Crystal	Case	Method	Remark	Result
B-niobium pentoxide	phosphorus at an interstitial site	DD-RSH-CAM	a lower state may be missing; an unsure finite-size correction; this method missed its lab check	transition level above valence band (+5/+4) 3.63 eV; transition level below conduction band (+5/+4) 1.33 eV
NO adsorbed on NiSi(111) exposing both Ni and Si atoms	-	optB88-vdW//rev-vdW-DF2	the same calculation in rev-vdW-DF2 missed its lab check on binding energies	harmonic free energy of adsorption at 10 Pa (200 °C) -1.56 eV; harmonic free energy of adsorption at 10 Pa (300 °C) -1.29 eV; harmonic free energy of adsorption at 10 Pa (400 °C) -1.03 eV
(11-20) 180° domain wall in wurtzite Al0.667Yb0.333N	armchair inversion domain boundary, single random configuration of 240 sites	LDA on r2SCAN+rVV10 geometries	not checked against measurements; the path didn't fully converge	mean barrier for the wall to move one step, held flat 157 mJ/m²
the reaction CH3C(CH2)(CH3)N* → CH3C(CH3)N* + CH2* on Al-terminated Al3Ta(110)	-	RPBE//rev-vdW-DF2	-	activation barrier from the adsorbed reactant 0.93 eV
the gas-phase reaction AlEt2Cl + NH3 → AlEtCl(NH2) + C2H6	-	CCSD(T)//PBE0-D3(BJ)	not checked against measurements	reaction enthalpy at 298 K -105.4 kJ/mol
germanium (Ge)	interstitial vanadium diffusion, path: the lowest for long-range travel, charge +1	DD-r2SCAN	-	migration barrier 0.67 eV
bond-breaking step CCO* → C2* + O* on oxygen-precovered molybdenum (110), 10.7 O nm⁻²	surface cell area 1.12 nm²	r2SCAN+rVV10//rev-vdW-DF2	the same calculation in rev-vdW-DF2 missed its lab check on clean surfaces' barriers; the layer rearranges into a higher form than its reference, and a lower one may exist; the layer has a lower arrangement that the search missed; the barrier may be too high, as the path starts above the reactants' lowest state	reverse activation barrier from the separately adsorbed products 2.34 eV
zero-bias MIM junction of FE Hf0.5Zr0.5O2(001) (Pca2_1) with Au(111) on both sides	monodomain ordered-alloy ferroelectric 8 cation layers thick, fcc Au constrained to its in-plane lattice, abrupt interfaces, polarization with respect to Fm-3m fluorite	TASK on r2SCAN+rVV10 geometries	the same calculation in r2SCAN+rVV10 missed its lab check; an electrode reconstructed; includes any change in the interface's bonding	change in the electron barrier on polarization switching (pointing away from the electrode minus toward it) 0.04 eV
bcc W(110) / Al-terminated θ-CuAl2(110) junction	stacking from bottom to top, 11:4 coincidence cell, strain ≤ 2.3%, close-packed rows rotated by 13° from one crystal to the next	LAK + Landauer transport	the same calculation in r2SCAN missed its lab check on sharp joins of pure metals; an idealized interface; may not be converged; a lower structure may exist	specific resistance 3.20 fΩ m²; mean electron reflection probability (incident from the lower W) 67.7 %; mean electron reflection probability (incident from the upper CuAl2) 74.1 %; Landauer conductance per area 0.2219 ×10¹⁵ S/m²
bare amorphous InGaZnO4	C atom (bonded to 3 H and N; C-N 1.48 Å) of intact adsorbed (3-dimethylaminopropyl)dimethylindium, coverage 0.86 per nm²	r2SCAN ΔSCF on r2SCAN+rVV10 geometries	its lab check passed, but had no case like this; one small patch, and a learned potential made the glass; partly dissociated, with a bond stretched by over 18%; at best metastable, as a reacted form is lower	core-level C 1s binding energy (from the vacuum level of the adsorbate-free surface, calibrated to one measured line) 292.43 eV
ClF3 on an initially clean (111) surface of CoSi2, topmost layers Si-Co-Si	coverage 0.91 per nm², reacted: split into Cl (on Si) and 3 × F (on Si), 3 Cl-F bonds opened	rev-vdW-DF2	not checked against measurements; distant slab atoms move, so it may depend on the cell's size	reactive adsorption energy from the gas (negative if exothermic) -11.86 eV
step in which adsorbed TiF4 and adsorbed H react to give adsorbed TiF3 and adsorbed HF on N/Ti-terminated TiN(100)	-	rev-vdW-DF2	this method missed its lab check; freeing the products takes more than this barrier; a reactant or product has no intact minimum	activation barrier from the separately adsorbed reactants 2.13 eV